Calculated properties

Calculations on Co5Pd4Ni [P3m1] with MACE-MPA-0 (machine-learned potential) yield an energy of formation of 0.09 eV/atom.

With r2SCAN, we obtain for Cu2TlAlSe4 [Aem2] an energy of formation of -0.49 eV/atom.

With r2SCAN, we obtain for Cu2ZnSiSe2Te2 [C2] an energy of formation of -0.35 eV/atom.

Calculations on Y4PtNi3 [I4/mmm] with PBEsol yield an energy of formation of -0.56 eV/atom.

Calculations on InGa5Sb3As3 [Pmm2] with SevenNet-0 (machine-learned potential) yield an energy of formation of -0.21 eV/atom.

With r2SCAN+D3(BJ), we obtain for Hf2VS2Se4 [Cm] (remark: doubtful: it includes the strain energy of another functional's geometry) an energy of formation of -1.37 eV/atom.

With HSE06, we obtain for BaSP2O8 [C2/m] an energy of formation of -1.95 eV/atom.

Calculations on ScInTe3 [Cmc2_1] with r2SCAN+D3(BJ) yield an energy of formation of -0.92 eV/atom.